Calculated properties

According to DFT-HSE06, the Sc_Hf–Al_Hf pair in HZO (HfZrO4) [Pc] (modeled as an ordered alloy) (remark: the host may rearrange around Al_Hf–Sc_Hf(0)) has a binding energy (positive if they attract) (Al_Hf(0) + Sc_Hf(0) → Al_Hf–Sc_Hf(0)) of 1.35 eV.

According to DFT-HSE06, the Sr_Hf–Sn_Hf pair in monoclinic hafnium oxide [P21/c] (remark: the host may rearrange around Sn_Hf–Sr_Hf(+1); a lower state of Sn_Hf–Sr_Hf(+1) may be missing; the host may rearrange around Sr_Hf(+2)) has a binding energy (positive if they attract) (Fermi level at the host's own trapped hole's level) of -0.03 eV.

At the DFT-HSE06 level, the Si_As–Ga_As pair in gallium arsenide (GaAs) shows a binding energy (positive if they attract) (Ga_As(+1) + Si_As(-1) + h⁺ → Ga_As–Si_As(+1)) of 0.49 eV, a binding energy (positive if they attract) (Ga_As(+1) + Si_As(-1) → Ga_As–Si_As(0)) of 0.41 eV, a binding energy (positive if they attract) (Ga_As(0) + Si_As(-1) → Ga_As–Si_As(-1)) of 0.29 eV, a binding energy (positive if they attract) (Ga_As(-1) + Si_As(-1) → Ga_As–Si_As(-2)) of -0.12 eV and a binding energy (positive if they attract) (Ga_As(-2) + Si_As(-1) → Ga_As–Si_As(-3)) of -0.55 eV.

At the PBE0 level, Zn on Al's site next to Zn on Al's site in α-Al2O3 [R-3c] shows a binding energy (positive if they attract) (Zn_Al(+1) + Zn_Al(+1) → Zn_Al–Zn_Al(+2)) of -0.07 eV, a binding energy (positive if they attract) (Zn_Al(0) + Zn_Al(+1) → Zn_Al–Zn_Al(+1)) of 0.24 eV, a binding energy (positive if they attract) (Zn_Al(0) + Zn_Al(0) → Zn_Al–Zn_Al(0)) of 0.26 eV, a binding energy (positive if they attract) (Zn_Al(-1) + Zn_Al(0) → Zn_Al–Zn_Al(-1)) of 0.25 eV and a binding energy (positive if they attract) (Zn_Al(-1) + Zn_Al(-1) → Zn_Al–Zn_Al(-2)) of -0.46 eV.